Computed values

## amorphous Al2O3 on amorphous In3GaZn2O8, In atom (bonded to 5 O at 2.06 to 2.33 Å; 2.2 Å from the defect's centre; 1.1 Å into the amorphous In3GaZn2O8 from the interface) at an O vacancy with added 2 H (charge +4; 0.3 Å into the amorphous In3GaZn2O8 from the interface) in a stack
r²SCAN ΔSCF on HSE06 geometries results
remark: atoms' shifts narrowly missed their lab check; one small model of the interface; includes a wider rearrangement of the stack; the passivant doesn't stay bonded at the defect; a lower structure may be missing
core-level In 3d binding-energy shift (relative to the same atom without the defect): 0.44 eV

## electron-induced loss of a singly charged fluorine cation from gas-phase GeF2(OH) leaving neutral GeF(OH) and 2 free electrons
PBE0-D3(BJ)//ωB97X-D3(BJ) results
remark: not checked against measurements
thermochemical threshold energy at 0 K: 20.37 eV

## a free-standing (01-12) film of 8 cation layers cut from α (corundum, R-3c) Ga2O3, indexed on a 5.0 × 5.0 × 13.4 Å cell, with 3 H2O taken up on each face per 27 Å² cell
r²SCAN+rVV10 results
remark: not checked against measurements
surface stress along the cell's 4.99 Å edge (positive if tensile): -0.54 N/m
surface stress perpendicular to the cell's 4.99 Å edge (positive if tensile): -0.14 N/m
magnitude of the shear surface stress along the cell's 4.99 Å edge: 0.05 N/m

## AsH3 on clean monoclinic ZrO2(-111), adsorbed as the whole molecule, 0.75 per square nanometre
HSE06-D3//r²SCAN+rVV10 results
remark: not checked against measurements
adsorption energy (negative if bound): -0.73 eV